We ran r2SCAN on trigonal NbVInC (space group P-3m1) and found that its shear modulus is 101 GPa and its Young's modulus is 249 GPa. We ran r2SCAN on rhombohedral NiTi₃S₆ (space group R-3) and found that its shear modulus is 52 GPa and its Young's modulus is 123 GPa. When cubic Sc₃In (space group Pm-3m) is calculated with r2SCAN, the shear modulus is 44 GPa and the Young's modulus is 107 GPa. We ran r²SCAN+U on monoclinic Ca₂Fe₇O₁₁ (space group C2/m) and found that its shear modulus is 74 GPa and its Young's modulus is 192 GPa. We ran r2SCAN on D022-TiGa₃ and found that its shear modulus is 84 GPa and its Young's modulus is 202 GPa. When SrCu2Si2 (space group I4/mmm) is calculated with PBEsol, the shear modulus is 61 GPa and the Young's modulus is 151 GPa. We ran r2SCAN on monoclinic HgGa₄Sb₄Te (space group Cm) and found that its shear modulus is 29 GPa and its Young's modulus is 72 GPa. When orthorhombic Sr₂CuGa₃ (space group Fmmm) is calculated with r2SCAN, the shear modulus is 27 GPa and the Young's modulus is 68 GPa.